At the G0W0@ωB97X-D3(BJ)//ωB97X-D3(BJ) level, gaseous Ni(dmap) (name: (1-dimethylamino-2-propoxo)nickel) (remark: not checked against measurements) shows a binding energy of occupied level 31 (counted from the highest, with levels of like energy grouped) of 23.7 eV, a binding energy of occupied level 32 (counted from the highest, with levels of like energy grouped) of 28.2 eV and a binding energy of occupied level 33 (counted from the highest, with levels of like energy grouped) of 29.4 eV.